DFT results

| Crystal | Space group | Case | Functional | Workfunction [eV] |
|---|---|---|---|---|
| Ag2CuPSe4 | I-4 | (110) surface, ending in Se over AgCu | DFT-r2SCAN | 5.79 |
| rock-salt tin antimonide | - | (111) face, top layer Sn, then Sb | r2SCAN+rVV10 | 4.52 |
| RhGa$_3$ | P4$_2$/mnm | (111) face, top layer 2 Ga, then Rh | DFT-r2SCAN | 4.60 |
| cubic TbCu4Au(110) surface | F-43m, No. 216 | top layer TbCu2Au, then 2 Cu | DFT-r2SCAN | 3.38 |
| Sr$_5$Cd$_2$Sb$_5$F | Cmcm | (001) face, top layer a half-occupied layer of Sb, then Sr | r2SCAN+rVV10 | 3.70 |
| Ca2CuGe2 | C2/m | (20-1) surface, ending in Ca over CaGe | DFT-r2SCAN | 2.74 |
| BaPtCd2 | Cmcm | (001) surface, ending in Cd over BaPt | DFT-r2SCAN | 3.51 |
| Nb$_6$O | C2/m | (110) face, top layer a half-occupied layer of Nb, then Nb and Nb | DFT-r2SCAN | 3.73 |
| CaPt2O4 | P42/mmc | (110) surface, ending in half a plane of CaO2 over Pt and 2 O | DFT-r2SCAN | 4.40 |
| YMnRuSi$_2$ | I$\bar{4}$m2 | (103) face, top layer Ru, then Si | DFT-r2SCAN | 4.18 |
| GdPtSb | F$\bar{4}$3m | (110) face, top layer GdPtSb, then GdPtSb | DFT-r2SCAN | 3.58 |
| CuNb2S4 | P3m1 | (0001) surface, ending in S over Nb and S | r2SCAN+rVV10 | 6.01 |
| NdScSb | I4/mmm | (101) face, top layer a half-occupied layer of Sc, then Nd | r2SCAN+rVV10 | 3.02 |
| L21 Co$_2$MnGe | - | (111) face, top layer a half-occupied layer of Co, then Mn | DFT-r2SCAN | 3.89 |
| UPdGa | P$\bar{6}$2m | (0001) face, top layer U$_3$Pd, then Pd$_2$Ga$_3$ | DFT-r2SCAN | 3.13 |
| V$_4$AlC$_2$P | P$\bar{6}$m2 | (10$\bar{1}$0) face, top layer Al (out of V$_2$Al), then 2 V (out of V$_2$P) and 2 C | DFT-r2SCAN | 4.28 |